Computed values

* amorphous In-Ga-Zn oxide (In:Ga:Zn = 5:1:6), In atom (neighbours O at 2.09, 2.24, 2.26, 2.31 and 2.36 Å; nearest metal In at 3.26 Å; 2.0 Å from the defect) with the most spin in its sphere at an O vacancy (charge +1; the missing O was bonded to 2 In and 2 Zn; nearest metals In at 2.0 Å, Zn at 2.0 Å, In at 2.5 Å, Zn at 2.7 Å and Zn at 3.1 Å): DFT (r2SCAN) (remark: not checked against measurements; a learned potential made the glass; it may ionize in a larger cell; this method's Ga and In couplings were 30 to 70% too small in two measured radicals; the isotropic part lacks core polarization; this form is never the stable one in HSE06) a_iso(¹¹⁵In) 2900 MHz, principal hyperfine parameter Aii of ¹¹⁵In (smallest in magnitude) 2854 MHz, ¹¹⁵In A-tensor principal value (middle by absolute value) 2855 MHz, principal value of A(¹¹⁵In) with the largest magnitude 2990 MHz
* amorphous In-Ga-Zn oxide (In:Ga:Zn = 3:2:1), In atom (neighbours O at 2.15, 2.18, 2.24, 2.24, 2.24 and 2.27 Å; nearest metal Ga at 3.16 Å; 5.03 Å from the defect) at an O vacancy holding one H (charge 0; as H on metal; the missing O was bonded to 1 In, 2 Ga and 1 Zn; nearest metals In at 1.8 Å, Ga at 2.0 Å, Zn at 2.2 Å, Ga at 2.5 Å and Ga at 3.5 Å): LAK on r²SCAN geometries (remark: not checked against measurements; a learned potential made the glass; it may ionize in a larger cell; the isotropic part lacks core polarization; this form is never the stable one in HSE06) a_iso(¹¹⁵In) 63.7 MHz, principal hyperfine parameter Aii of ¹¹⁵In (smallest in magnitude) 61.4 MHz, ¹¹⁵In A-tensor principal value (middle by absolute value) 61.7 MHz, principal value of A(¹¹⁵In) with the largest magnitude 68.1 MHz
* a-InGaZnO (In:Ga:Zn = 1:1:2), In atom (neighbours O at 2.10, 2.12, 2.23, 2.24 and 2.26 Å; nearest metal Ga at 3.11 Å; 1.98 Å from the defect) at an O vacancy holding one H (charge 0; as H on metal; the missing O was bonded to 1 In, 1 Ga and 2 Zn; nearest metals In at 2.0 Å, In at 2.0 Å, Zn at 2.1 Å, Ga at 2.6 Å and Zn at 3.3 Å): HSE06 on r²SCAN geometries (remark: not checked against measurements; a learned potential made the glass; it may ionize in a larger cell; this method's Ga and In couplings were 30 to 70% too small in two measured radicals; the isotropic part lacks core polarization; this form is never the stable one in HSE06) a_iso(¹¹⁵In) 1479 MHz, principal hyperfine parameter Aii of ¹¹⁵In (smallest in magnitude) 1435 MHz, ¹¹⁵In A-tensor principal value (middle by absolute value) 1442 MHz, principal value of A(¹¹⁵In) with the largest magnitude 1559 MHz
* amorphous InGaZnO4 with a low mass density of 5.24 g cm⁻³, In atom (neighbours O at 2.09, 2.10, 2.15, 2.18 and 2.22 Å; nearest metal Zn at 3.21 Å; 3.49 Å from the defect) at an O vacancy holding one H (charge 0; as H on metal; the missing O was bonded to 2 In and 1 Zn; nearest metals In at 1.8 Å, In at 1.9 Å, Zn at 2.2 Å, Zn at 2.5 Å and In at 3.5 Å): DFT (r2SCAN) (remark: not checked against measurements; a learned potential made the glass; this method's Ga and In couplings were 30 to 70% too small in two measured radicals; the isotropic part lacks core polarization; this form is never the stable one in HSE06) a_iso(¹¹⁵In) 63.1 MHz, principal hyperfine parameter Aii of ¹¹⁵In (smallest in magnitude) 62.1 MHz, ¹¹⁵In A-tensor principal value (middle by absolute value) 62.8 MHz, principal value of A(¹¹⁵In) with the largest magnitude 64.4 MHz